Simulation summary

We ran MACE-MPA-0 (machine-learned potential) on Nb3TiCN2 in Immm and found that its volume is 12 Å³/atom. When BaAuNaTe2 in P2/c, No. 13 is calculated with DFT-PBEsol, the shear modulus (Hill average) is 7.98 GPa, the Young's modulus (Hill average) is 21.59 GPa, the highest zone-centre vibration of the computed cell is 195.1 cm⁻¹, the Poisson's ratio (Hill average) is 0.352, the longitudinal speed of sound in a polycrystal is 2.437 km/s and the transverse speed of sound in a polycrystal is 1.164 km/s. We ran DFT-PBEsol on Zn2BeMgTe4 in R3m, No. 160 (-0.8% biaxial strain in the (10-10) plane) and found that its lowest optical phonon at the zone centre (negative if imaginary) is 30.52 cm⁻¹. We ran PET-OMat-S (machine-learned potential) on Sn6STe5 in P-3m1, No. 164 (-4.5% biaxial strain in the (10-10) plane) and found that its lowest optical phonon at the zone centre (negative if imaginary) is -52.21 cm⁻¹. When Pd2Zr in I4/mmm, No. 139 is calculated with WC, the energy of formation is -0.8 eV/atom. We ran DFT (LDA) on Ag2KPS4 in I-42m, No. 121 (remark: doubtful: it includes the strain energy of another functional's geometry) and found that its energy of formation is -0.5 eV/atom. When Ga2AlAsSb2 in I-4m2 is calculated with DFT (LDA), the bulk modulus is 70 GPa. When YMg6Sr in P4/mmm, No. 123 is calculated with PET-MAD-S 1.6 (machine-learned potential), the volume is 28 Å³/atom. We ran DFT-PBEsol on chalcopyrite BeGeAs2 and found that its energy of formation is -0.2 eV/atom. We ran BEEF-vdW on AuYSTe in R-3m, No. 166 and found that its energy of formation is -1.1 eV/atom. When GaInK2H4 in Amm2, No. 38 is calculated with DFT-PBEsol (remark: doubtful), the hole mass (harmonic mean over directions) is 0.159 m_e. When NbAl in P21/m is calculated with LAK, the density of states within about 0.2 eV of the Fermi level is 0.454 states/eV per atom and the mean Fermi velocity is 4.862 10⁵ m/s. When CoMoNbTi in F-43m, No. 216 is calculated with PBEsol+SOC, the density of states within about 0.2 eV of the Fermi level is 0.624 states/eV per atom, the largest spin moment on one atom is 0.319 μB and the largest orbital moment on one atom, in size is 0.019 μB. When TaMo5Pt2 in P-4m2 is calculated with BEEF-vdW, the volume is 16 Å³/atom. We ran WC on Pt4IrCo in C2/m, No. 12 (remark: doubtful: it includes the strain energy of another functional's geometry) and found that its energy of mixing from IrPt2 and CoPt2 in the Immm structure is -9.251 meV/atom. We ran HSE12s on AlCuY2 in P4/mmm, No. 123 and found that its lowest optical phonon at the zone centre (negative if imaginary) is 105.4 cm⁻¹.